1. indium aluminum antimonide (InAlSb2) (space group P-4m2): HSE06 calculated min. direct gap 1.20 eV, volumetric mass density 4.99 g/cm^3, energy above the convex hull of competing phases 10 meV atom⁻¹